| Compound | Symmetry | Case | measured | Theory | Remark | Electron effective mass [m_0] |
|---|---|---|---|---|---|---|
| InGaZnO4 | R3m | +0.5% biaxial strain in the (10-10) plane | unstrained InGaZnO4 (amorphous): electron mass = 0.34 m_e | DFT-PBEsol | - | 0.18 |
| Bi$_2$Ge$_2$O$_7$ | #227 | +2.4% uniaxial strain along [001] | - | DFT-HSE06 | - | 0.54 |
| Cs3ReO4 | I-42m | - | - | DFT-r2SCAN | doubtful | 1.93 |
| Cu4ZnCdSi2S4Se4 | P1 | -0.5% uniaxial strain along [010] | - | DFT-r2SCAN | - | 0.18 |
| LiLuNiSn | F-43m | - | - | PBEsol+SOC | - | 0.71 |
| K$_2$ScTlBr$_6$ | #146 | - | - | DFT-PBEsol | doubtful | 3.23 |
| SnZnSeTe | P21/m | - | - | DFT (LDA) | - | 0.28 |
| ScBr$_2$I | #12 | - | - | DFT-r2SCAN | doubtful | 1.47 |
| BaSr$_2$Sc$_2$O$_6$ | #139 | - | - | DFT (LDA) | - | 1.06 |
| C$_6$H$_6$In$_2$F$_2$O$_4$ | #2 | at 0.5 GPa | - | AK13 | - | 1.52 |
| BaSe (barium monoselenide) | #194 | - | - | mTASK | - | 0.60 |
| Bi$_2$Si$_2$O$_7$ | #12 | +1% biaxial strain in the (001) plane | - | DFT (LDA) | - | 0.80 |
| RbTaCl6 | R-3m | - | - | SCAN | - | 2.30 |
| SiO$_2$ (silicon(IV) oxide) | #40 | - | SiO2 (amorphous): electron mass = 0.5 m_e (film, tunnelling effective mass, thermally grown thin oxide, Fowler-Nordheim tunnelling) | DFT-r2SCAN | - | 0.56 |
| BaLi$_4$P$_2$ | #166 | - | - | DFT (LDA) | - | 0.41 |
| RbTaP$_2$O$_8$ | #12 | +1% uniaxial strain along [001] | - | DFT-r2SCAN | doubtful | 1.33 |
| ZnSnAsP | #24 | +1.2% uniaxial strain along [100] | - | OFR2 | - | 0.04 |
| BaSr$_2$Lu$_2$O$_6$ | #139 | - | - | WC | - | 1.08 |
| Mn$_2$SnSe$_4$ | #121 | - | - | DFT-PBEsol | - | 0.69 |
| Ba3ZrTi2O9 | Amm2 | +1% biaxial strain in the (001) plane | - | AK13 | - | 0.96 |
| In$_2$Al$_3$P$_5$ | #160 | -1% biaxial strain in the (0001) plane | - | DFT (LDA) | - | 0.34 |
| NbSe$_2$Cl$_2$ | - | freestanding sheet, -1% uniaxial strain in its plane, at right angles to a shortest lattice vector | - | HLE17 | - | 1.29 |
| YGeTaO$_6$ | #149 | -1% biaxial strain in the (0001) plane | - | DFT-r2SCAN | - | 0.71 |
| Ba$_2$LaSbO$_6$ | #148 | -0.5% biaxial strain in the (0001) plane | - | rSCAN | - | 0.67 |